Calculations on the gas-phase TS for MoCl5 + B(OH)(OSiH3)2 → Mo(OB(OSiH3)2)Cl4 + HCl (doublet path; second reactant: a molecular model of boron's hydroxyl; surface modeled: silica) with ωB97X-D3(BJ) yield a Mo-Cl distance (breaking bond) of 2.66 Å, a Mo-Cl Mayer bond order (breaking bond) of 0.55, a H-O distance (breaking bond) of 1.33 Å, a H-O Mayer bond order (breaking bond) of 0.25, a Mo-O distance (forming bond) of 1.98 Å and a Mo-O Mayer bond order (forming bond) of 0.65.
Calculations on the reactant complex of the gas-phase protolysis MoO2Cl2 + (CH3)3CNH2 → MoO2((CH3)3CNH)Cl + HCl (singlet) with ωB97X-D3(BJ) yield a Mo-Cl distance (bond that the reaction breaks) of 2.35 Å, a Mo-Cl Mayer bond order (bond that the reaction breaks) of 0.89, a H-N distance (bond that the reaction breaks) of 1.02 Å, a H-N Mayer bond order (bond that the reaction breaks) of 0.95, a Mo-N distance (bond that the reaction forms) of 2.29 Å and a Mo-N Mayer bond order (bond that the reaction forms) of 0.44.